| compound | case | method | remark | result |
|---|---|---|---|---|
| NH$_3$(ads) on Ir(211) precovered with cyclopentadienyl (Cp) groups at 1.6 per nm² | slab area 1.82 × 10⁻¹⁴ cm² per cell | rev-vdW-DF2 | - | shortest bond from adsorbate N to surface Ir 2.15 Å; longest N-H bond length within the adsorbate 1.03 Å |
| N* on clean IrO$_2$(110) | adsorbate loading of 0.83 per nm² | r2SCAN+rVV10 | the thin slab distorts; at best metastable, as a reacted form is lower in r2SCAN+rVV10; a bond of the surface opens | shortest bond from adsorbate N to surface Ir 1.88 Å; shortest bond from adsorbate N to surface O 1.24 Å |